First-principles data

Formula, Case, Functional, Remark, Result
OH⁻/N(CH₃)₄⁺ etching of the Si-H bond of the Si(GeH₃)₃-H cluster (model for SiGe) in water, "1 M pre-complexed etchant, +3 explicit H2O, associative route", PBE0-D3(BJ)/SMD//B3LYP-D4, this method missed its lab check, "Gibbs energy barrier at 25 °C (largest rise from the reactants or any minimum reached first) 76.9 kJ/mol; log10 of the Eyring rate per bond in s⁻¹ (25 °C, 1 mol/L of preassociated etchant) -0.7"
the aqueous cleavage of the Si-O bond of Si(OSiH3)F2-OSiH3 (a cluster model of SiO2) by OH⁻, "1 further explicit water, etchant at 1 mol/L, associative path", r²SCAN-D4/SMD//B3LYP-D4, this method missed its lab check; with so few waters the barrier may be far off, "Gibbs energy barrier at 25 °C (largest rise from the reactants or any minimum reached first) 59.4 kJ/mol; log10 of the Eyring rate per bond in s⁻¹ (25 °C, 1 mol/L of etchant) 2.4"
Si-O bond breaking by H₃PO₄(aq) in SiO₂ modeled as a Si(OH)₂F-OSi(OH)₃ cluster, "4 additional explicit H₂O, etchant at 1 mol L⁻¹, associative reaction path", PBE0-D3(BJ)/SMD//B3LYP-D4, this method missed its lab check, "Gibbs energy barrier at 25 °C (largest rise from the reactants or any minimum reached first) 56.1 kJ/mol; log10 of the Eyring rate per bond in s⁻¹ (25 °C, 1 mol/L of etchant) 3.0"
aqueous oxidation of the Si-P bond of SiH2(OH)-PH2 (a cluster model of phosphorus-doped silicon) by H2O2 with HCl, "microsolvated with 3 more H2O, 1 mol/L etchant, pre-formed etchant complex, alternative route, oxidation in several steps", ωB97M-V/C-PCM//B3LYP-D4, this method missed its lab check, Gibbs energy barrier at 25 °C (largest rise from the reactants or any minimum reached first) 90.5 kJ/mol
aqueous cleavage of the Si-O bond of Si(OH)3-OH by OH⁻ with N(CH3)4⁺, "1 M pre-complexed etchant, +3 explicit H2O, associative route", LC-ωPBE-D3(BJ)/SMD//B3LYP-D4, this method missed its lab check, "Gibbs energy barrier at 25 °C (largest rise from the reactants or any minimum reached first) 53.1 kJ/mol; log10 of the Eyring rate per bond in s⁻¹ (25 °C, 1 mol/L of preassociated etchant) 3.5"
the aqueous cleavage of the Si-O bond of Si(OH)2F-OH by H2PO4⁻, "3 further explicit waters, etchant at 1 mol/L, associative path", ωB97M-V/SMD//B3LYP-D4, this method missed its lab check, "Gibbs energy barrier at 25 °C (largest rise from the reactants or any minimum reached first) 31.7 kJ/mol; log10 of the Eyring rate per bond in s⁻¹ (25 °C, 1 mol/L of etchant) 7.2; log10 of the second-order Eyring rate constant per bond in L mol⁻¹ s⁻¹ (25 °C, dilute limit) 7.5"
the aqueous oxidation of the Si-Ge bond of Si(OH)3-Ge(GeH3)3 (a cluster model of SiGe) by H2O2, "3 further explicit waters, etchant at 1 mol/L, an alternative to the lowest path found, multistep oxidation", LC-ωPBE-D3(BJ)/SMD//B3LYP-D4, this method missed its lab check; ωB97M-V's barriers for Ge and SiGe are far above those from measured etch rates, Gibbs energy barrier at 25 °C (largest rise from the reactants or any minimum reached first) 128.3 kJ/mol
aqueous ring-opening hydrolysis of Si(NH₂)₂NH(SiH₂NH)₃ (a cluster representing silicon nitride) via H₃PO₄-assisted Si–N cleavage at Si(NH₂)₂-NH, "3 additional explicit H₂O, etchant at 1 mol L⁻¹, associative reaction path", ωB97M-V/C-PCM//B3LYP-D4, "this method missed its lab check; probably overstates the barrier, as another protonated group would leave first; another path, with a much lower barrier, may be taken instead; ωB97M-V's Si-N barriers are far below those from measured etch rates", "Gibbs energy barrier at 25 °C (largest rise from the reactants or any minimum reached first) 53.3 kJ/mol; log10 of the Eyring rate per bond in s⁻¹ (25 °C, 1 mol/L of etchant) 3.5"
reaction of the F⁻ anion with Si(OSiH₃)F₂–OSiH₃ (model compound for SiO₂) that cleaves the Si–O linkage in water, "4 additional explicit H₂O, etchant at 1 mol L⁻¹, associative reaction path", r²SCAN-D4/SMD//B3LYP-D4, this method missed its lab check, "Gibbs energy barrier at 25 °C (largest rise from the reactants or any minimum reached first) 35.7 kJ/mol; log10 of the Eyring rate per bond in s⁻¹ (25 °C, 1 mol/L of etchant) 6.5"
the aqueous cleavage of the Si-O bond of Si(OSiH3)(OH)2-OSiH3 (a cluster model of SiO2) by F⁻, "2 further explicit waters, etchant at 1 mol/L, associative path", LC-ωPBE-D3(BJ)/SMD//B3LYP-D4, this method missed its lab check, "Gibbs energy barrier at 25 °C (largest rise from the reactants or any minimum reached first) 61.5 kJ/mol; log10 of the Eyring rate per bond in s⁻¹ (25 °C, 1 mol/L of etchant) 2.0"
aqueous cleavage of the Hf-O bond of Hf(OH)3-OY(OH)2(H2O) (a cluster model of doped or mixed HfO2) by water, "hydrolysis in pure water, 3 additional explicit water molecules", ωB97M-V/SMD//B3LYP-D4, "this method missed its lab check; the metal has fewer neighbors than in many solids, so may react far more easily than its film; the metal may hold too few waters; ωB97M-V's barriers on metals are below measured ones; forms with a further bridge, which can be much lower, were left out", "Gibbs energy barrier at 25 °C (largest rise from the reactants or any minimum reached first) 42.1 kJ/mol; log10 of the Eyring rate per bond in s⁻¹ (25 °C, in pure water) 5.4"
Si(OH)₂-O Si-O bond of the ring Si(OH)₂O(SiH₂O)₂ (a strained SiO₂ cluster model) cleaved by H₃PO₄ with H₃O⁺ in water, "associative mechanism, not the lowest pathway located, 3 additional explicit waters, preformed etchant complex at 1 mol/L", ωB97M-V/C-PCM//B3LYP-D4, this method missed its lab check, Gibbs energy barrier at 25 °C (largest rise from the reactants or any minimum reached first) 77.1 kJ/mol
aqueous cleavage of the Ge-O bond of Ge(GeH3)(OH)2-OGeH3 (a cluster model of germanium's native oxide) by HF with H3O⁺, "associative mechanism, not the lowest pathway located, 3 additional explicit waters, preformed etchant complex at 1 mol/L", ωB97M-V/C-PCM//B3LYP-D4, this method missed its lab check, Gibbs energy barrier at 25 °C (largest rise from the reactants or any minimum reached first) 27.5 kJ/mol
the aqueous cleavage of the Si-H bond of Si(SiH3)3-H (a cluster model of silicon) by F⁻, "4 further explicit waters, etchant at 1 mol/L, associative path", PBE0-D3(BJ)/SMD//B3LYP-D4, this method missed its lab check, "Gibbs energy barrier at 25 °C (largest rise from the reactants or any minimum reached first) 121.8 kJ/mol; log10 of the Eyring rate per bond in s⁻¹ (25 °C, 1 mol/L of etchant) -8.5"
Sn-O bond breaking by HF(aq) in SnO₂ modeled as a Sn(OH)F₂-OSn(OH)₃ cluster, "3 additional explicit water molecules, 1 M etchant, alternative to the lowest pathway found, incoming group binds to the metal first", LC-ωPBE-D3(BJ)/SMD//B3LYP-D4, "this method missed its lab check; the metal has fewer neighbors than in many solids, so may react far more easily than its film; the metal may hold too few waters; ωB97M-V's barriers on metals are below measured ones; forms with a further bridge, which can be much lower, were left out", Gibbs energy barrier at 25 °C (largest rise from the reactants or any minimum reached first) 65.4 kJ/mol
attack of two HF molecules in water that cleaves the Si–O bond of Si(OH)F₂-OSi(OH)₃ (a molecular model of SiO₂), "associative mechanism, not the lowest pathway located, 3 additional explicit waters, preformed etchant complex at 1 mol/L", ωB97M-V/C-PCM//B3LYP-D4, this method missed its lab check, Gibbs energy barrier at 25 °C (largest rise from the reactants or any minimum reached first) 41.4 kJ/mol
the aqueous cleavage of the Si-B bond of SiH2(OH)-BH3⁻ (a cluster model of boron-doped silicon) by acid hydrolysis with H3O⁺, "3 further explicit waters, etchant at 1 mol/L, direct path with no adduct", r²SCAN-D4/SMD//B3LYP-D4, "this method missed its lab check; probably too high, as the hydronium must stay beside the bond", "Gibbs energy barrier at 25 °C (largest rise from the reactants or any minimum reached first) 59.5 kJ/mol; log10 of the Eyring rate per bond in s⁻¹ (25 °C, 1 mol/L of etchant) 2.4"
H₃PO₄-induced Ti–O bond scission in Ti(OSiH₃)₂(OH)-OSiH₃ (a cluster representing titanium silicate) in water, "3 additional explicit water molecules, 1 M etchant, pathway in which the metal first binds the incoming group", r²SCAN-D4/SMD//B3LYP-D4, "this method missed its lab check; rough, as its top isn't a saddle; the metal has fewer neighbors than in many solids, so may react far more easily than its film; the metal may hold too few waters; ωB97M-V's barriers on metals are below measured ones; forms with a further bridge, which can be much lower, were left out", "Gibbs energy barrier at 25 °C (largest rise from the reactants or any minimum reached first) 50.7 kJ/mol; log10 of the Eyring rate per bond in s⁻¹ (25 °C, 1 mol/L of etchant) 3.9"
"solution-phase oxidation by HO₂⁻ of the Si–Ge linkage in Si(GeH₃)(OH)F–GeH₃ (a cluster mimicking SiGe, with water as solvent)", "3 extra explicit H2O, [etchant] = 1 M, multistep oxidation pathway", ωB97M-V/C-PCM//B3LYP-D4, this method missed its lab check; ωB97M-V's barriers for Ge and SiGe are far above those from measured etch rates, "Gibbs energy barrier at 25 °C (largest rise from the reactants or any minimum reached first) 43.3 kJ/mol; log10 of the Eyring rate per bond in s⁻¹ (25 °C, 1 mol/L of etchant) 5.2"
the aqueous cleavage of the Si-C bond of Si(OH)3-CH3 (a cluster model of a low-k organosilicate) by F⁻, "2 further explicit waters, etchant at 1 mol/L, associative path", DLPNO-CCSD(T)/CBS//B3LYP-D4 plus ωB97M-V/SMD solvation, this method missed its lab check, "Gibbs energy barrier at 25 °C (largest rise from the reactants or any minimum reached first) 144.0 kJ/mol; log10 of the Eyring rate per bond in s⁻¹ (25 °C, 1 mol/L of etchant) -12.4"
"H₂O₂/NH₃ oxidation of the Ge-H bond in the SiGe cluster model GeH(SiH₃)₂-H, in water", "+3 explicit H2O, [preassociated etchant] = 1 M, one-step oxidation", PBE0-D3(BJ)/SMD//B3LYP-D4, "this method missed its lab check; B3LYP-D4 and ωB97M-V disagree, so the saddle may be misplaced; ωB97M-V's barriers for Ge and SiGe are far above those from measured etch rates", "Gibbs energy barrier at 25 °C (largest rise from the reactants or any minimum reached first) 128.2 kJ/mol; log10 of the Eyring rate per bond in s⁻¹ (25 °C, 1 mol/L of preassociated etchant) -9.7"
Ga-P bond breaking by H₃PO₄(aq) in GaP modeled as a Ga(OH)₂(H₂O)-PH₂ cluster, "6 additional explicit water molecules, 1 M etchant, pathway in which the metal first binds the incoming group", ωB97M-V/SMD//B3LYP-D4, "this method missed its lab check; the metal has fewer neighbors than in many solids, so may react far more easily than its film; the metal may hold too few waters; ωB97M-V's barriers on metals are below measured ones", "Gibbs energy barrier at 25 °C (largest rise from the reactants or any minimum reached first) 69.0 kJ/mol; log10 of the Eyring rate per bond in s⁻¹ (25 °C, 1 mol/L of etchant) 0.7"
Ge-O bond breaking by H₃PO₄(aq) in SiGe modeled as a Ge(SiH₃)₃-OH cluster, "explicit solvation by 3 further H2O, 1 mol dm⁻³ etchant, associative mechanism as an alternative to the lowest route found", ωB97M-V/C-PCM//B3LYP-D4, "this method missed its lab check; rough, as a constrained structure stands in for a saddle", Gibbs energy barrier at 25 °C (largest rise from the reactants or any minimum reached first) 56.9 kJ/mol
F⁻-induced Si-Ge bond rupture with NH₄⁺ present in the SiH₂(OH)-GeH₃ cluster model of SiGe in aqueous media, "1 M pre-complexed etchant, +3 explicit H2O, associative route", PBE0-D3(BJ)/SMD//B3LYP-D4, this method missed its lab check; ωB97M-V's barriers for Ge and SiGe are far above those from measured etch rates, "Gibbs energy barrier at 25 °C (largest rise from the reactants or any minimum reached first) 42.6 kJ/mol; log10 of the Eyring rate per bond in s⁻¹ (25 °C, 1 mol/L of preassociated etchant) 5.3"